Computed values

Task: estimate the r2SCAN result for an O atom (bonded to 2 Ga and 1 Zn; 3.70 Å from the defect) at interstitial H (charge -1; as H on metal; nearest metals Ga at 1.8 Å, Zn at 1.8 Å, Zn at 2.0 Å, Ga at 2.7 Å and In at 3.5 Å) in a-InGaZnO<sub>4</sub> obtained at a quenching rate of 270 K ps⁻¹ (remark: not checked against measurements; a learned potential made the glass; usually not the lowest form at this charge; without the cell's charged background, about 0.2 eV higher per unit of positive charge; with the core hole its sign may differ).
Answer: initial-state O 1s binding-energy shift (relative to its element's mean in the defect-free film) -0.04 eV and initial-state O 1s binding-energy shift (relative to the same atom without the defect) -0.31 eV